Simulation summary

| Crystal | Space group | System | Theory | Result |
|---|---|---|---|---|
| Zn7Be24SiTe32 | P-43m | - | r²SCANh | volume per atom 24.2 Å3/atom |
| NaSiBO4 | I-4 | - | r²SCAN+rVV10 | shear modulus μ 60 GPa; E 152 GPa |
| SrAcMgO2(AsO4) | Pnma | - | HSE06 | computed smallest direct gap 4.02 eV; computed SOC-corrected band gap 3.98 eV |
| LaZr2CN2 | P-3m1 | (01-11) surface | r2SCAN | E_surf 1.44 J/m2 |
| strontium platinum antimonide (SrPtSb) | P-6m2 | (0001) surface plane | r2SCAN | E_surf 0.93 J/m2 |
| Cu3B5O9 | P212121 | - | r2SCAN | formation enthalpy -1.92 eV atom⁻¹ |
| Cu4Al4Si7Se10S8 | P1 | - | r2SCAN | volume per atom 22.6 Å3/atom |
| Ta-Pd-Hg compound Ta3Pd6Hg2 | Immm | (001) surface plane | r²SCAN+rVV10 | E_surf 0.97 J/m2 |
| iridium indium germanide (Ir3In3Ge4) | Im-3m | - | r2SCAN | incompressibility 129 GPa |
| Na7Be8MnSiO4(AsO4)7 | C2 | - | r2SCAN | volume per atom 11.8 Å3/atom |
| nickel palladium boride (Ni9Pd2B10) | Pm-3m | - | r2SCAN | formation enthalpy -0.17 eV atom⁻¹ |
| lithium barium gallium oxide (LiBa2GaO4) | P3221 | - | r2SCAN | magnetic moment per atom 0.00 μ_B/atom |